* gaseous ZnCp, name: (cyclopentadienyl)zinc: r²SCAN-D4//ωB97X-D3(BJ) (remark: not checked against measurements) vertical ionization energy 8.12 eV, adiabatic ionization energy 7.74 eV, vertical electron affinity 1.19 eV, adiabatic electron affinity 1.73 eV, anion vertical detachment energy 2.65 eV